crystal & symmetry & theory & result \\
\hline
MgZn$_2$WAs$_4$ & I-42m, No. 121 & SOGGA11 & average volume per atom 24.0 Å^3/atom \\
LaPt$_5$P & P4/mmm, No. 123 & LDA & electronic DOS in a window of about ±0.2 eV centered on the Fermi energy 0.356 states/eV per atom \\